Ni2CoS6 (space group P21/c) was studied in r2SCAN (remark: the magnetic order is undecided), where its magnetic moment per atom equals 0.00 μ_B/atom.

CPN3 (space group Cmcm) was studied in r2SCAN+rVV10, where its magnetic moment per atom equals 0.00 μ_B/atom.

Within r2SCAN+rVV10, AgMoPO4F2 (space group P-1) is found to have a magnetic moment per atom of 0.00 μ_B/atom.

Zr5C4Sb (space group P63/mmc) was studied in PBEsol, where its magnetic moment per atom equals 0.00 μ_B/atom.